{"formula": "molybdenum mononitride (MoN)", "sg": "Pnma, orthorhombic", "case": "O interstitial, most stable site, O takes a site of N and pushes that atom out, O next to 6 Mo and 4 N, host N displaced off the lattice sites", "xc": "DFT-r2SCAN", "nearest O–Mo separation [angstrom]": 2.23, "nearest O–N separation [angstrom]": 2.75, "distance from O to the nearest ideal N lattice site (vacant) [angstrom]": 0.05}